With HSE06-D3(BJ)//r2SCAN+rVV10, we obtain for the reaction SiH2Cl2(g) → SiH2Cl* + Cl* (dissociative adsorption) at two neighbouring top atoms (bare Si and bare Si) on otherwise H-covered Si(111) (1.15 nm² cell) (remark: not checked against measurements) a precursor-state adsorption energy before reaction (negative = bound) of -0.49 eV and an overall reaction energy, from the separated reactants to the product of -2.75 eV.
Calculations on the ligand-exchange pathway from RhF6 + AlH(CH3)2 to RhHF5 + Al(CH3)2F in the gas phase with CCSD(T)//ωB97X-D3(BJ) (remark: not checked against measurements; a large T1 diagnostic; a species has a lower, rearranged form) yield a ΔH of reaction at 298 K of -243.7 kJ mol⁻¹.
With rev-vdW-DF2, we obtain for O adatom on the Mo(110) surface with an initial C6H6 areal density of 1.1 nm⁻² (cell cross-section 1.75 nm^2) an adsorbate net charge from Bader charge analysis of -1.10 e, an adsorption-induced work function change of 0.01 eV and an ω_max of the adsorbate (harmonic) of 482 cm-1.
Calculations on the oxidative reaction of CH3C(O)OOH with the Si–Si linkage of the silicon model cluster SiH(SiH3)(OH)–SiH3 in aqueous medium (1 M etchant, +3 explicit H2O, multi-step oxidation) with ωB97M-V/SMD//B3LYP-D4 (remark: this method missed its lab check; the change with temperature is unreliable) yield a Gibbs free energy of activation ΔG‡ at 80 °C for the greatest climb from the reactants or any previously reached minimum of 95.7 kJ mol⁻¹ and a base-10 logarithm of the per-bond Eyring rate in s⁻¹ at 80 °C and an etchant concentration of 1 mol L⁻¹ of -1.3.
With rev-vdW-DF2, we obtain for the conversion of adsorbed CH3NC and adsorbed oxygen into adsorbed CH2NC and adsorbed OH on Ni(111) (remark: this method missed its lab check) a transition-state energy relative to the separately adsorbed reactants of 1.16 eV.
Calculations on a Ga atom (neighbours O at 1.82, 1.83, 1.86 and 1.92 Å; nearest metal In at 2.97 Å; 4.2 Å from the defect) at an O vacancy (charge +1; the missing O was bonded to 1 In, 1 Ga and 1 Zn; nearest metals In at 1.7 Å, Zn at 1.9 Å, Ga at 2.7 Å, Zn at 2.9 Å and Zn at 3.6 Å) in amorphous InGaZnO4 with a low mass density of 4.75 g cm⁻³ with HSE06 on r2SCAN geometries (remark: not checked against measurements; a learned potential made the glass; this method's Ga and In couplings were 30 to 70% too small in two measured radicals; the isotropic part lacks core polarization; this form is never the stable one in HSE06) yield a Ga-69 isotropic HFCC of 82.0 MHz, a smallest-magnitude ⁶⁹Ga A-tensor principal value of 78.0 MHz, a gallium-69 principal hyperfine parameter A of intermediate magnitude of 78.3 MHz and a largest-magnitude principal value of the ⁶⁹Ga hyperfine tensor of 89.6 MHz.
With r²SCAN, we obtain for a pair of substitutional Si and S atoms on the Cu sublattice of Cu (No. 225) (108-atom host supercell) a Si–S distance in the lowest-energy configuration found of 3.79 Å.
Calculations on Ge (No. 227) (under uniaxial strain perpendicular to (110), in-plane lattice parameters fixed) with HSE06 on r2SCAN geometries (remark: on a coarse k-mesh that may miss the band edges) yield a bandgap at the r2SCAN peak stress of 0.00 eV.
Calculations on SiMe3(NHSiMe3) adsorbed on Ru(0001), with a quarter layer of O in hcp hollows (2×2) (undissociated, 0.99 molecules/nm²) with r2SCAN+rVV10 (remark: not checked against measurements) yield an adsorbate binding energy E_b (more negative = stronger binding) of -1.40 eV.
Calculations on the gas-phase reaction TaHF4 → TaF3 + HF with transition-state theory on ωB97M-V//PBE0-D3(BJ) (remark: not checked against measurements; the saddle lies below the separated products) yield a log10(k∞/s⁻¹) at 200 °C of -15.9, a log10(k∞/s⁻¹) at 300 °C of -10.7 and a log10(k∞/s⁻¹) at 400 °C of -7.1.
With ωB97M-V//ωB97X-D3(BJ), we obtain for the gas-phase dissociation AlMe(NiPr2)⁺ → AlMe + NiPr2⁺ (rearranged) (remark: not checked against measurements) a dissociation energy (T = 0 K) of 1.92 eV.
With CCSD(T)//ωB97X-D3(BJ), we obtain for the gas-phase dissociative ionization e⁻ + AlMe2Cl → AlMeCl⁺ + CH3 + 2 e⁻ (remark: not checked against measurements) a thermochemical onset at 0 K of 10.49 eV.
With LC-ωPBE-D3(BJ)/SMD//B3LYP-D4, we obtain for hydrolysis of GeH2(SiH3)–SiH3 (a cluster mimicking SiGe) at the Ge–Si bond promoted by NH3(aq) (extra explicit H2O: 3, etchant: 1 mol/L, pathway: direct, no adduct) (remark: this method missed its lab check; the change with temperature is unreliable; ωB97M-V's barriers for Ge and SiGe are far above those from measured etch rates) a base-10 logarithm of the per-bond Eyring rate in s⁻¹ at 80 °C and an etchant concentration of 1 mol L⁻¹ of -12.6.
With rev-vdW-DF2, we obtain for HCOOH adsorbed on the Rh(111) surface (remark: some starts fell apart, so it may be short-lived) a d_min(O–Rh), adsorbate O to surface Rh of 2.15 Å, a longest O-C bond length in the adsorbate of 1.31 Å, a d(C–H) in the adsorbate of 1.10 Å and a d(O–H) in the adsorbate of 1.02 Å.
Calculations on F on N's site in wurtzite GaN (P63mc) (charge 0) with r²SCAN yield a net Bader charge of one gallium atom located 2.8 Å from the center of the defect, for the higher-valued of 2 kinds of site there of 1.63 e, a Bader effective charge of an individual N atom at a distance of 2.9 Å from the defect center of -1.61 e, a Bader effective charge of an individual N atom at a distance of 3.0 Å from the defect center of -1.61 e, a Bader effective charge of an individual Ga atom at a distance of 3.1 Å from the defect center of 1.62 e, a Bader effective charge of an individual Ga atom at a distance of 3.2 Å from the defect center of 1.61 e and a Bader effective charge of an individual Ga atom at a distance of 3.3 Å from the defect center of 1.62 e.
Calculations on gaseous WBr2 (name: tungsten dibromide) with PBE0-D3(BJ)//ωB97X-D3(BJ) (remark: not checked against measurements; a ground state's spin is unsure) yield an adiabatic EA of 2.05 eV and a VDE (anion) of 2.27 eV.
Calculations on the gas-phase reaction AsH2(NEt2) → AsH2(NHEt) + C2H4 with transition-state theory on CCSD(T)//PBE0-D3(BJ) (remark: not checked against measurements) yield a log10(k∞/s⁻¹) at 200 °C of -16.6, a log10(k∞/s⁻¹) at 300 °C of -11.3 and a log10(k∞/s⁻¹) at 400 °C of -7.6.
Calculations on m-phase ZrO2 with P21/c symmetry (ε_xx = ε_yy = +2% referred to the polar phase's (101) plane, this phase's own lowest-energy orientation) with r2SCAN+rVV10 yield a calculated density of 6.166 g cm⁻³ and an effective polar optical phonon frequency of 353 cm-1.
With RPBE//r2SCAN+rVV10, we obtain for the ligand transfer F* + HI → I* + HF, which hands I to a top In atom (originally bonded to 3 O and 3 F) on fluorinated In2O3(111) surface of the bixbyite phase at a F coverage of 3.4 nm⁻² (1.78 nm^2 surface supercell) (remark: not checked against measurements) an adsorption energy of the unreacted molecule (negative = exothermic) of 0.15 eV, a ΔE (separated reactants → separated products) of -0.32 eV, a reaction energy with products still adsorbed, relative to the separated reactants of -0.85 eV and a desorption energy (E_des) of the gas-phase product of 0.52 eV.
With PBE0-D3(BJ), we obtain for gaseous [Be(OH)2]2 an electric dipole moment of 0.03 D, a highest occupied molecular orbital (HOMO) energy of -8.27 eV, a theoretical HOMO–LUMO gap of 7.64 eV, a zero-point energy (ZPE) of 163.4 kJ mol⁻¹, a standard molar entropy at 298 K of 355 J/(mol K) and a harmonic frequency of the mode with the highest IR intensity of 1251 cm-1.
With ωB97M-V//PBE0-D3(BJ), we obtain for the gas-phase reaction TeH(iPr) → TeH2 + propene (remark: not checked against measurements) an enthalpy change of the reaction at 298 K of 84.1 kJ mol⁻¹, a G(products) − G(reactants) at 298 K and 1 bar of 39 kJ mol⁻¹, a G(products) − G(reactants) at 500 K and 1 bar of 9 kJ mol⁻¹ and a G(products) − G(reactants) at 700 K and 1 bar of -21 kJ mol⁻¹.
Calculations on Cu_i migration in W (No. 223) with r²SCAN yield a QTAIM charge of Cu in the ground-state configuration of -0.80 e, a magnetic moment of the copper atom in the minimum-energy configuration of 0.0 Bohr magnetons, a relaxation volume in the lowest-energy state of 15.9 Å^3 and a minimum Cu-W distance in the ground state of 2.23 Å.
Calculations on the aqueous cleavage of the Si-Si bond of Si(BH3⁻)(SiH3)(OH)-SiH3 (a cluster model of silicon with boron) by F⁻ (3 further explicit waters, etchant at 1 mol/L, direct path with no adduct) with ωB97M-V/C-PCM//B3LYP-D4 (remark: this method missed its lab check; continuum solvation is poor at so high a charge) yield a Gibbs free energy of activation ΔG‡ at 25 °C for the greatest climb from the reactants or any previously reached minimum of 76.7 kJ mol⁻¹ and a base-10 logarithm of the per-bond Eyring rate in s⁻¹ at 25 °C and an etchant concentration of 1 mol L⁻¹ of -0.7.
Calculations on substitutional F at the O site in a-InGaZnO with In:Ga:Zn = 5:1:3 (charge -1, as a fluoride ion, with two electrons trapped near it, with F bonded to Zn at 2.01 Å, Zn at 2.02 Å, In at 2.27 Å) with r²SCAN (remark: a learned potential made the glass; in a larger cell the conduction band may take its electrons) yield a highest harmonic frequency from a partial Hessian of the defect atoms only of 417 cm-1 and a net charge on that F (Bader partitioning) of -0.81 e.
Calculations on silicon substituted on the Al sublattice at the symmetric (112)[1-10] tilt grain boundary in θ-CuAl2 (solute coverage 1.21 atoms/nm²) with GGA-PBEsol (remark: not checked against measurements; may include another fault beside the boundary; a lower structure may exist) yield a segregation energy from the same sort of site in bulk CuAl2 (negative if bound) at the most stable site of -0.03 eV.
Calculations on polar orthorhombic (Pca21) ZrO2 with Sr on 3.12% of the cation sites and compensating vacancies on 1.56% of the O sites ((001)-oriented film, ε = +3% (biaxial), one Zr31SrO63 special quasirandom structure, monodomain, x1 along the long cell axis, x3 along P referenced to fluorite) with GGA-PBEsol (remark: not checked against measurements) yield an elastic stiffness C44 of 68 GPa, an elastic stiffness C55 of 35 GPa and an elastic stiffness C66 of 72 GPa.
Calculations on an O_i center in β-Ga2O3 (No. 12) (most stable configuration of each charge state) with r²SCAN (remark: not checked against measurements) yield a V_rel (q = 0) of 8.8 Å^3, a rate of change of formation energy with (001) in-plane biaxial tensile strain at charge 0 of -141 meV/% and a dE_f/dε (uniaxial stress ∥ [100], tensile ε > 0, q = 0) of 3 meV/%.
With HSE06 on r2SCAN geometries, we obtain for an O atom (neighbours In at 2.11 Å (which has 5 O), Ga at 2.14 Å (5 O), In at 2.20 Å (6 O), In at 2.36 Å (4 O); 3.3 Å from the defect) at an O vacancy holding one H (charge 0; as H on metal; the missing O was bonded to 1 In and 2 Ga; nearest metals In at 1.8 Å, Ga at 1.9 Å, Ga at 2.4 Å, Zn at 2.8 Å and In at 3.0 Å) in non-crystalline In–Ga–Zn oxide with [In]:[Ga]:[Zn] = 2:3:1 (remark: not checked against measurements; a learned potential made the glass; this form is never the stable one in HSE06) an A_iso(¹⁷O) of -71.4 MHz, a principal ¹⁷O HFCC (smallest in magnitude) of -58.6 MHz, a principal ¹⁷O HFCC (middle in magnitude) of -58.9 MHz and a largest-magnitude ¹⁷O A-tensor principal component of -96.6 MHz.
With GGA-PBEsol, we obtain for Be-doped tetragonal (P42/nmc) HfO2 with Be on 6.25% of cation sites and compensating vacancies on 3.12% of O sites (stress-free, Hf30Be2O62 SQS supercell, one configuration) (remark: the same calculation in r2SCAN+rVV10 missed its lab check; the tetragonal cell is distorted, and is tetragonal only on average) a tr(ε^S)/3 (static, relative) of 34.8, a smallest principal static relative permittivity, strain-clamped of 22.1, an intermediate principal value of the clamped static dielectric tensor of 32.1 and a largest principal low-frequency dielectric constant, clamped (fixed strain) of 50.3.
With PBEsol on HSE06 geometries, we obtain for a vacancy of Al in alpha-Al2O3 (R-3c) (charge -2, spin 1/2, about C1 symmetry) a total spin population on the Al atoms of -0.01 electrons and a total spin population on the O atoms of 1.01 electrons.
Calculations on SiH2Br(ads) → SiH2(ads) + Br(ads) on C54-TiSi2(131) (Si/Ti termination, a < b < c) with harmonic transition-state theory on RPBE//rev-vdW-DF2 yield a decadic logarithm of the forward rate coefficient in s⁻¹ at 200 °C of 12.3, a decadic logarithm of the forward rate coefficient in s⁻¹ at 300 °C of 12.4, a decadic logarithm of the forward rate coefficient in s⁻¹ at 400 °C of 12.4 and a 300 °C reverse rate constant per site at unit coverages, log10(k/s⁻¹) of 4.0.
Calculations on the gas-phase reaction [BMe2(SH)]2 → 2 BMe2(SH) with CCSD(T)//PBE0-D3(BJ) (remark: not checked against measurements) yield a dissociation enthalpy ΔH at 298 K of 20.5 kJ mol⁻¹.